Relaxed structures from a DFT study of Al on Hf's site near the interface of amorphous HfO2 on amorphous Al2O3

They can include metastable forms and reference structures, such as a clean host or a free molecule. Learned potentials proposed many of the starting structures, and made any amorphous part.

A periodic cell (Al53Hf39O158, charge -1), relaxed in r2SCAN:
250
Lattice="11 0 0 0 11 0 0 0 23.3476" pbc="T T T"
Al 7.726 5.719 0.027
O 0.76 4.65 0.121
Hf 10.971 6.752 0.17
Hf 4.752 2.32 0.453
O 3.806 5.556 0.539
O 2.356 0.172 0.642
O 9.727 3.057 0.565
O 6.86 7.207 0.627
Hf 8.213 1.819 0.822
Al 1.028 9.937 0.873
Hf 4.348 10.074 1.008
Hf 7.85 8.922 1.121
O 9.686 8.061 1.214
O 1.276 8.183 1.242
O 4.268 7.893 1.453
O 8.47 10.941 1.483
O 7.448 5.011 1.646
O 1.044 2.047 1.694
Hf 5.363 5.873 1.913
O 6.151 9.844 1.913
O 4.369 1.196 2.014
O 5.07 3.794 1.952
O 10.154 5.641 2.071
Hf 0.06 3.854 2.168
O 7.059 1.803 2.616
O 0.529 10.236 2.571
O 3.243 10.011 2.737
Hf 2.327 0.86 2.849
Hf 10.641 8.408 3.038
O 1.664 4.452 3.068
Hf 2.86 8.039 3.127
O 8.348 9.079 3.196
Hf 8.461 5.303 3.365
O 3.893 6.318 3.382
Hf 7.321 10.918 3.395
O 6.586 6.506 3.541
O 9.552 3.496 3.556
Hf 5.32 2.684 3.674
O 1.143 7.23 3.68
O 3.526 1.882 4.195
O 9.409 7.033 4.176
O 7.085 3.983 4.359
O 8.949 0.568 4.487
O 1.272 1.013 4.546
O 4.529 4.268 4.621
Hf 2.623 5.175 4.628
Hf 7.469 7.967 4.764
O 6.361 9.785 4.83
Hf 8.405 2.521 5.05
O 3.225 8.515 5.006
O 10.765 9.134 4.987
O 6.449 1.566 5.147
Hf 10.766 0.089 5.432
O 1.927 3.544 5.609
Hf 5.73 5.582 5.654
O 7.768 6.055 5.746
O 5.772 7.601 5.928
O 1.341 6.084 6.047
Hf 10.546 7.223 6.041
O 4.169 0.273 6.108
Hf 2.621 1.649 6.144
O 10.065 5.09 6.087
Hf 4.646 9.296 6.066
O 10.275 2.087 6.175
O 8.589 8.6 6.266
O 3.826 5.861 6.511
O 1.415 0.014 6.827
O 8.102 3.19 6.91
O 4.35 2.841 7.003
Hf 0.631 4.163 7.011
Hf 5.654 1.263 7.178
O 0.928 8.228 7.319
O 9.899 10.643 7.383
O 7.727 0.844 7.497
O 6.296 5.031 7.534
Hf 8.443 5.125 7.472
Hf 7.914 9.857 7.578
Hf 2.557 6.969 7.667
O 5.871 10.148 7.727
O 9.636 6.913 7.848
O 1.575 2.443 7.852
O 3.7 8.709 7.875
Hf 9.434 1.806 8.061
O 10.071 3.824 8.411
O 1.489 5.359 8.414
Hf 0.639 9.953 8.351
Hf 4.879 4.059 8.608
O 3.845 0.822 8.677
O 5.996 2.374 8.922
O 4.108 5.918 9.302
O 10.981 0.824 9.37
O 8.394 9.254 9.363
Hf 4.27 9.961 9.434
O 8.376 5.492 9.531
Hf 2.19 1.681 9.627
O 3.186 3.529 9.686
Hf 9.439 7.335 9.846
O 2.11 10.357 9.752
O 10.991 8.686 9.915
O 8.857 2.193 9.981
O 2.231 7.324 9.954
O 5.785 8.47 10.021
Hf 2.176 5.238 10.299
O 5.846 10.963 10.439
O 0.786 3.773 10.549
Hf 9.573 4.056 10.505
O 5.607 4.005 10.78
Hf 5.574 1.916 10.867
Hf 4.517 7.157 10.864
O 10.536 6.047 10.995
Hf 7.242 9.607 11.056
O 3.632 8.981 11.244
Hf 10.175 0.85 11.286
O 3.696 1.507 11.259
Hf 1.514 8.9 11.35
O 8.373 7.867 11.479
O 1.263 1.444 11.601
O 8.237 0.279 11.758
O 8.236 4.437 12.031
Al 6.505 4.768 12.04
O 3.208 5.946 12.012
O 6.128 6.508 12.016
O 10.149 2.705 12.112
O 10.957 10.113 12.097
Al 0.856 3.177 12.225
Al 2.722 1.206 12.737
O 6.447 2.069 12.69
Al 10.74 6.274 12.758
O 1.108 7.45 12.829
Al 7.48 7.33 12.959
O 6.837 9.095 12.992
O 0.634 4.775 13.092
O 2.111 10.442 13.203
Al 8.103 1.323 13.318
O 2.232 2.912 13.357
O 9.061 6.332 13.549
Al 2.73 6.601 13.627
O 4.22 0.639 13.667
O 9.805 0.721 13.679
O 6.57 4.595 13.832
Al 0.32 10.655 13.862
Al 8.358 4.532 13.951
O 3.528 8.187 13.992
Al 5.609 1.534 14.193
O 8.613 2.798 14.286
Al 3.555 10.004 14.26
O 7.01 0.465 14.518
O 4.359 5.864 14.485
Al 1.517 4.069 14.674
O 6.746 7.291 14.722
Al 6.828 9.703 14.664
O 0.86 1.184 14.87
Al 10.206 2.098 14.903
Al 4.89 7.53 15.011
Al 5.381 4.609 15.113
O 1.933 5.822 15.068
O 10.816 9.618 15.208
O 10.824 3.787 15.322
O 5.17 9.489 15.285
O 5.218 2.81 15.364
O 8.224 9.159 15.607
O 8.41 5.179 15.775
O 3.025 10.756 15.785
Al 8.208 7.271 15.858
Al 2.175 1.312 16.044
O 2.388 3.171 15.988
O 9.982 7.052 16.179
O 9.646 1.194 16.317
Al 10.225 5.142 16.42
Al 9.322 10.395 16.351
Al 0.048 8.433 16.501
O 4.322 7.368 16.679
Al 2.235 6.227 16.808
O 5.857 4.864 16.86
Al 4.339 10.275 16.998
Al 5.49 2.39 17.136
O 5.257 0.724 17.233
O 1.617 7.897 17.154
Al 7.64 4.594 17.312
O 0.698 5.467 17.343
O 7.239 2.799 17.365
O 7.366 7.149 17.455
Al 8.528 1.63 17.579
O 10.357 9.688 17.637
O 8.016 10.954 17.599
O 2.45 1.53 17.753
Al 2.529 3.367 17.786
Al 5.633 7.623 17.799
O 9.551 4.269 17.882
O 3.18 5.169 17.877
O 5.562 9.343 18.046
O 2.962 10.065 18.216
O 4.389 3.153 18.373
Al 4.89 4.961 18.425
Al 2.12 8.647 18.685
Al 6.936 10.209 18.732
O 1.151 3.536 18.953
Al 0.138 5.048 19.028
O 9.192 1.989 19.148
O 7.618 5.072 19.051
O 5.344 6.562 19.138
Al 8.048 6.907 19.199
Al 2.693 0.527 19.263
O 9.791 6.686 19.264
Al 10.707 10.351 19.266
O 7.798 8.821 19.46
O 0.866 0.614 19.599
Al 8.834 3.787 19.576
O 0.66 8.926 19.657
O 1.152 6.225 19.975
O 3.082 7.954 19.954
O 6.767 0.452 20.072
Al 0.971 2.311 20.229
O 5.329 4.422 20.237
O 2.734 2.038 20.298
Al 10.932 7.464 20.318
Al 3.941 3.259 20.467
O 3.825 10.723 20.506
O 9.481 10.71 20.455
Al 8.341 1.232 20.569
O 10.268 4.201 20.557
O 7.853 2.99 20.84
Al 2.693 6.385 20.837
Al 5.778 6.065 20.924
O 7.327 6.95 20.934
Al 4.049 8.973 21.078
Al 5.343 0.322 21.247
O 2.966 4.608 21.209
Al 7.323 8.686 21.16
O 5.754 9.408 21.314
O 5.071 2.265 21.446
Al 6.42 3.467 21.629
O 4.409 6.95 21.659
O 0.499 2.407 21.966
O 10.57 7.825 21.953
Al 9.566 10.512 22.219
O 8.57 0.989 22.34
Al 10.377 3.92 22.405
O 6.423 5.074 22.355
O 1.999 6.604 22.528
O 8.27 9.315 22.502
O 9.374 5.476 22.799
O 3.442 9.034 22.757
O 5.18 0.387 23.04
Al 2.521 4.672 22.978
O 0.062 10.737 23.032
Al 1.435 1.641 23.33
O 6.684 2.723 23.296
O 2.879 2.878 23.265
Al 3.535 7.277 23.258

A periodic cell (Al53Hf39O158, charge +3), relaxed in r2SCAN:
250
Lattice="11 0 0 0 11 0 0 0 23.3476" pbc="T T T"
Al 7.729 5.692 0.039
Al 3.276 7.339 0.036
O 0.749 4.598 0.117
Hf 0.02 6.724 0.13
Hf 4.724 2.27 0.422
O 9.711 3.039 0.543
O 3.68 5.587 0.595
O 6.964 7.212 0.643
O 2.425 0.116 0.699
Hf 8.206 1.798 0.821
Al 1.137 9.821 0.801
O 1.628 8.094 0.995
Hf 4.399 10.041 1.042
Hf 7.949 8.91 1.097
O 9.885 8.153 1.185
O 4.298 7.881 1.502
O 8.539 10.939 1.517
O 7.414 4.966 1.641
O 0.994 1.959 1.691
O 6.24 9.832 1.842
O 5.04 3.777 1.923
Hf 5.316 5.869 1.864
O 4.425 1.169 2.033
O 10.082 5.603 2.007
Hf 0.024 3.774 2.116
O 0.687 10.068 2.521
O 7.093 1.789 2.658
Hf 2.326 0.784 2.84
O 3.379 9.984 2.881
O 1.643 4.411 2.973
Hf 10.587 8.427 3.11
Hf 2.888 8.036 3.189
O 8.373 9.029 3.196
Hf 8.422 5.27 3.35
O 3.907 6.296 3.42
Hf 7.325 10.882 3.363
O 6.568 6.465 3.538
O 1.124 7.218 3.477
Hf 5.297 2.628 3.628
O 9.53 3.482 3.554
O 3.48 1.867 4.169
O 9.408 6.978 4.188
O 7.047 3.971 4.372
O 8.929 0.528 4.502
O 1.241 0.919 4.529
Hf 2.578 5.079 4.527
O 4.494 4.217 4.571
O 6.276 9.72 4.719
Hf 7.424 7.944 4.753
Hf 8.367 2.49 5.029
O 10.755 9.122 5.022
O 6.422 1.542 5.174
O 3.133 8.276 5.211
Hf 10.713 0.088 5.458
O 1.825 3.509 5.555
Hf 5.739 5.535 5.568
O 7.762 6.041 5.748
O 1.333 6.105 5.902
O 5.709 7.543 5.896
Hf 4.637 9.295 6.029
O 4.136 0.25 6.1
Hf 2.593 1.643 6.097
Hf 10.45 7.221 6.098
O 10.253 2.064 6.18
O 10.05 5.114 6.157
O 8.531 8.632 6.254
O 3.843 5.586 6.627
O 1.435 10.998 6.849
O 4.264 2.806 6.885
O 8.087 3.158 6.902
Hf 0.615 4.161 7.015
Hf 5.631 1.257 7.187
O 0.841 8.22 7.33
Hf 2.575 7.015 7.386
O 9.91 10.634 7.409
O 6.281 5.055 7.514
Hf 8.394 5.09 7.494
O 7.694 0.808 7.616
Hf 7.945 9.823 7.675
O 5.87 10.092 7.669
O 1.58 2.454 7.845
O 9.509 6.94 7.884
O 3.653 8.726 7.86
Hf 9.417 1.793 8.067
Hf 4.649 4.191 8.339
O 1.436 5.496 8.335
Hf 0.718 9.992 8.33
O 10.049 3.815 8.426
O 3.881 0.828 8.693
O 5.872 2.556 8.808
O 3.826 6.163 9.254
O 0.004 0.801 9.379
Hf 4.32 9.941 9.413
O 8.595 9.273 9.454
Hf 2.194 1.714 9.646
O 3.152 3.643 9.645
O 8.338 5.469 9.581
O 2.135 10.37 9.804
Hf 9.356 7.207 9.896
O 1.58 7.614 9.934
O 8.86 2.162 10.005
O 0.282 8.332 9.973
O 5.894 8.463 9.979
Hf 2.042 5.294 10.24
O 5.886 0.006 10.407
O 0.823 3.707 10.508
Hf 9.57 4.005 10.536
Hf 5.548 2.037 10.757
O 5.535 4.117 10.823
Hf 4.717 7.072 10.852
O 10.579 5.973 10.983
O 3.683 8.814 11.122
Hf 7.287 9.651 11.087
O 3.696 1.591 11.239
Hf 10.187 0.873 11.299
O 8.431 7.885 11.529
O 1.281 1.437 11.628
Hf 1.621 9.019 11.587
O 8.268 0.29 11.78
O 3.127 6.116 11.863
O 8.262 4.408 12.05
O 10.191 2.731 12.122
Al 6.533 4.721 12.088
O 6.234 6.487 12.052
O 10.964 10.114 12.073
Al 0.904 3.187 12.227
O 6.444 2.107 12.616
Al 2.758 1.254 12.738
Al 10.762 6.272 12.767
O 1.089 7.49 12.876
Al 7.536 7.339 13.003
O 6.845 9.103 12.992
O 0.718 4.802 13.057
O 2.142 10.425 13.19
Al 8.103 1.353 13.309
O 2.275 2.932 13.362
O 9.1 6.311 13.552
Al 2.75 6.612 13.592
O 4.223 0.645 13.65
O 9.825 0.743 13.662
O 6.605 4.588 13.869
O 3.555 8.209 13.946
Al 0.309 10.685 13.882
Al 8.39 4.534 13.979
Al 5.612 1.579 14.13
O 8.629 2.8 14.291
Al 3.6 10.016 14.279
O 4.383 5.873 14.389
O 6.998 0.501 14.486
Al 1.554 4.086 14.675
O 6.775 7.289 14.731
Al 6.845 9.741 14.659
O 0.889 1.192 14.851
Al 10.221 2.111 14.903
Al 4.918 7.532 14.976
Al 5.373 4.612 15.1
O 1.986 5.833 15.054
O 10.832 9.626 15.202
O 5.202 2.813 15.343
O 10.842 3.813 15.286
O 5.187 9.498 15.282
O 8.237 9.177 15.597
O 8.443 5.177 15.786
O 3.042 10.757 15.791
Al 8.226 7.297 15.881
Al 2.195 1.318 16.036
O 2.396 3.171 15.995
O 10.003 7.059 16.18
O 9.671 1.196 16.316
Al 10.247 5.164 16.406
Al 9.342 10.396 16.354
Al 0.077 8.437 16.49
O 4.344 7.34 16.643
Al 2.291 6.242 16.795
O 5.854 4.85 16.852
Al 4.385 10.266 16.986
Al 5.503 2.408 17.116
O 1.645 7.899 17.144
O 5.24 0.744 17.25
O 7.258 2.794 17.341
Al 7.635 4.58 17.278
O 0.742 5.453 17.315
O 7.381 7.143 17.463
Al 8.543 1.623 17.577
O 10.375 9.675 17.629
O 8.031 10.949 17.597
O 2.489 1.526 17.754
Al 2.559 3.381 17.784
Al 5.645 7.61 17.788
O 9.6 4.277 17.9
O 3.208 5.168 17.876
O 5.607 9.336 18.027
O 3.015 10.045 18.21
O 4.406 3.151 18.394
Al 4.914 4.96 18.436
Al 2.15 8.624 18.686
Al 6.983 10.182 18.748
O 1.163 3.513 18.947
Al 0.158 5.048 19.009
O 7.66 5.053 19.017
O 9.2 1.996 19.149
O 5.372 6.558 19.143
Al 8.071 6.904 19.199
Al 2.731 0.503 19.257
O 9.817 6.66 19.252
Al 10.732 10.33 19.251
O 7.857 8.8 19.475
O 0.904 0.591 19.555
Al 8.86 3.773 19.587
O 0.693 8.915 19.654
O 1.201 6.217 19.91
O 3.126 7.929 19.932
O 6.806 0.433 20.079
Al 0.993 2.271 20.219
O 5.388 4.417 20.243
O 2.761 2.01 20.289
Al 10.976 7.438 20.291
Al 3.993 3.229 20.432
O 3.85 10.68 20.493
O 9.534 10.726 20.455
Al 8.367 1.229 20.582
O 10.292 4.226 20.562
Al 2.735 6.346 20.809
O 7.897 3 20.881
O 7.345 6.918 20.938
Al 5.761 6.072 20.972
Al 4.109 8.872 21.107
Al 5.378 0.287 21.241
O 3.013 4.563 21.189
Al 7.383 8.661 21.174
O 5.803 9.381 21.295
O 5.1 2.234 21.428
Al 6.435 3.459 21.644
O 4.378 6.948 21.694
O 0.484 2.358 21.94
O 10.573 7.784 21.923
Al 9.645 10.527 22.213
O 8.608 0.97 22.355
Al 10.394 3.874 22.382
O 6.395 5.066 22.403
O 1.939 6.516 22.431
O 8.353 9.313 22.492
O 9.392 5.456 22.812
O 3.495 9.05 22.765
O 5.176 0.348 23.029
Al 2.511 4.616 22.954
O 0.177 10.764 23.017
Al 1.381 1.519 23.32
O 6.667 2.689 23.307
O 2.847 2.814 23.258

A periodic cell (Al53Hf39O158, net moment 1 μB), relaxed in r2SCAN:
250
Lattice="11 0 0 0 11 0 0 0 23.3476" pbc="T T T"
Al 7.732 5.707 0.023
Al 3.287 7.347 0.013
O 0.742 4.612 0.125
Hf 10.979 6.718 0.128
Hf 4.736 2.307 0.432
O 9.714 3.052 0.555
O 3.678 5.602 0.595
O 6.96 7.227 0.636
O 2.42 0.153 0.674
Hf 8.212 1.812 0.825
Al 1.156 9.829 0.79
O 1.615 8.09 1.04
Hf 4.402 10.056 1.008
Hf 7.936 8.924 1.108
O 9.856 8.139 1.198
O 4.318 7.898 1.462
O 8.534 10.952 1.525
O 7.423 4.995 1.635
O 1.008 1.987 1.694
O 5.043 3.801 1.927
Hf 5.324 5.892 1.865
O 6.23 9.844 1.86
O 4.417 1.202 2.03
Hf 0.032 3.821 2.134
O 10.111 5.614 2.057
O 0.688 10.071 2.512
O 7.088 1.802 2.66
Hf 2.334 0.809 2.829
O 3.367 10.006 2.803
O 1.659 4.424 3.01
Hf 2.868 8.053 3.124
Hf 10.603 8.415 3.108
O 8.37 9.048 3.202
Hf 8.444 5.29 3.334
O 3.891 6.324 3.395
Hf 7.323 10.898 3.376
O 6.573 6.485 3.534
Hf 5.292 2.668 3.639
O 9.529 3.483 3.557
O 1.126 7.221 3.558
O 3.486 1.879 4.172
O 9.4 7.01 4.205
O 7.05 3.985 4.365
O 8.924 0.544 4.521
O 1.242 0.934 4.518
O 4.498 4.255 4.592
Hf 2.59 5.128 4.55
Hf 7.438 7.949 4.76
O 6.304 9.746 4.762
Hf 8.362 2.51 5.033
O 10.751 9.142 5.019
O 3.159 8.414 5.081
O 6.411 1.568 5.176
Hf 10.731 0.1 5.474
O 1.85 3.526 5.561
Hf 5.745 5.551 5.604
O 7.758 6.048 5.757
O 5.707 7.556 5.895
O 1.371 6.112 5.986
Hf 4.62 9.293 6.027
O 4.128 0.256 6.106
Hf 2.587 1.643 6.097
O 10.072 5.126 6.139
Hf 10.501 7.226 6.084
O 10.267 2.084 6.188
O 8.536 8.629 6.265
O 3.858 5.627 6.685
O 1.403 0.016 6.853
O 4.259 2.811 6.905
O 8.105 3.189 6.898
Hf 0.623 4.156 7.011
Hf 5.61 1.268 7.193
O 0.882 8.229 7.331
O 9.886 10.65 7.421
O 6.302 5.043 7.535
Hf 8.421 5.121 7.496
O 7.683 0.849 7.581
Hf 2.552 6.979 7.574
Hf 7.908 9.859 7.627
O 5.853 10.122 7.699
O 1.588 2.457 7.848
O 9.567 6.95 7.871
O 3.682 8.703 7.865
Hf 9.408 1.813 8.069
O 10.058 3.824 8.421
Hf 4.673 4.184 8.366
O 1.454 5.406 8.392
Hf 0.663 9.97 8.366
O 3.873 0.825 8.698
O 5.88 2.542 8.832
O 3.937 6.079 9.303
O 10.995 0.827 9.383
O 8.444 9.274 9.407
Hf 4.306 9.942 9.422
Hf 2.193 1.703 9.637
O 8.378 5.499 9.568
O 3.174 3.604 9.675
O 2.133 10.371 9.782
Hf 9.418 7.315 9.878
O 1.935 7.441 9.873
O 8.854 2.194 10.001
O 5.848 8.476 10.018
O 0.039 8.633 9.967
Hf 2.086 5.268 10.3
O 5.86 0.012 10.43
O 0.806 3.719 10.522
Hf 9.578 4.046 10.522
Hf 5.53 2.037 10.776
O 5.55 4.107 10.848
Hf 4.699 7.083 10.899
O 10.598 6.022 10.976
Hf 7.261 9.659 11.086
O 3.684 1.568 11.248
O 3.646 8.829 11.154
Hf 10.185 0.874 11.301
Hf 1.533 8.967 11.437
O 8.43 7.91 11.521
O 1.272 1.437 11.618
O 8.26 0.298 11.773
O 3.176 6.061 11.93
O 10.176 2.727 12.126
O 8.275 4.427 12.055
Al 6.548 4.734 12.096
O 6.242 6.5 12.061
O 10.957 10.13 12.105
Al 0.888 3.174 12.229
O 6.444 2.106 12.629
Al 2.743 1.222 12.737
Al 10.773 6.278 12.755
O 1.11 7.482 12.844
O 0.717 4.8 13.046
Al 7.554 7.355 13.002
O 6.849 9.11 13.003
O 2.136 10.424 13.174
Al 8.104 1.358 13.311
O 2.261 2.917 13.36
O 9.114 6.324 13.546
O 4.232 0.641 13.642
Al 2.755 6.624 13.614
O 9.818 0.742 13.676
O 6.613 4.597 13.874
Al 0.324 10.677 13.879
Al 8.399 4.543 13.988
O 3.562 8.205 13.969
Al 5.609 1.576 14.142
O 8.624 2.805 14.296
Al 3.587 10.015 14.266
O 4.391 5.879 14.426
O 7.002 0.503 14.49
Al 1.549 4.083 14.673
O 6.787 7.296 14.734
Al 6.841 9.745 14.671
O 0.882 1.19 14.862
Al 10.219 2.11 14.905
Al 4.924 7.542 15
Al 5.391 4.622 15.118
O 1.973 5.834 15.056
O 10.833 9.626 15.207
O 5.21 2.822 15.346
O 10.835 3.816 15.273
O 5.189 9.498 15.283
O 8.235 9.188 15.609
O 8.437 5.19 15.787
O 3.043 10.767 15.774
Al 8.219 7.303 15.9
Al 2.194 1.319 16.048
O 2.393 3.177 15.99
O 9.994 7.069 16.187
O 9.666 1.204 16.323
Al 10.239 5.154 16.418
Al 9.342 10.406 16.366
Al 0.073 8.441 16.501
O 4.351 7.357 16.662
Al 2.26 6.228 16.808
O 5.871 4.867 16.86
Al 4.358 10.286 17.002
Al 5.503 2.396 17.122
O 1.639 7.896 17.146
O 5.276 0.732 17.224
O 7.254 2.799 17.343
Al 7.658 4.588 17.309
O 0.724 5.455 17.32
O 7.37 7.16 17.476
Al 8.539 1.633 17.585
O 10.381 9.691 17.636
O 8.04 10.954 17.613
O 2.488 1.531 17.753
Al 2.554 3.368 17.789
Al 5.636 7.627 17.812
O 9.58 4.265 17.88
O 3.209 5.167 17.872
O 5.584 9.349 18.047
O 2.978 10.061 18.201
O 4.418 3.155 18.386
Al 4.92 4.963 18.439
Al 2.143 8.642 18.683
Al 6.964 10.199 18.75
O 1.174 3.524 18.951
Al 0.158 5.03 19.009
O 7.629 5.06 19.044
O 9.184 2.001 19.158
O 5.352 6.568 19.157
Al 8.046 6.894 19.221
Al 2.726 0.513 19.264
O 9.792 6.678 19.262
Al 10.736 10.347 19.263
O 7.817 8.81 19.487
O 0.896 0.607 19.586
Al 8.848 3.792 19.585
O 0.682 8.919 19.654
O 1.18 6.223 19.915
O 3.108 7.944 19.939
O 6.795 0.442 20.093
Al 1.002 2.297 20.225
O 2.762 2.019 20.302
O 5.356 4.429 20.257
Al 10.955 7.448 20.294
Al 3.97 3.244 20.453
O 3.858 10.691 20.496
O 9.519 10.725 20.456
Al 8.361 1.237 20.588
O 10.291 4.207 20.551
Al 2.713 6.365 20.812
O 7.888 3.008 20.886
Al 5.739 6.085 20.975
O 7.32 6.931 20.961
Al 4.079 8.923 21.101
Al 5.36 0.299 21.25
O 2.989 4.582 21.198
Al 7.352 8.673 21.187
O 5.092 2.256 21.445
O 5.782 9.39 21.355
Al 6.426 3.477 21.641
O 4.358 6.962 21.704
O 10.575 7.813 21.931
O 0.491 2.378 21.955
Al 9.639 10.52 22.211
O 8.616 0.978 22.36
Al 10.377 3.893 22.382
O 6.376 5.077 22.409
O 1.923 6.531 22.439
O 8.338 9.322 22.5
O 9.379 5.466 22.785
O 3.433 9.07 22.757
O 5.198 0.382 23.042
Al 2.501 4.646 22.96
O 0.161 10.738 23.018
Al 1.403 1.568 23.325
O 6.681 2.711 23.309
O 2.856 2.849 23.266
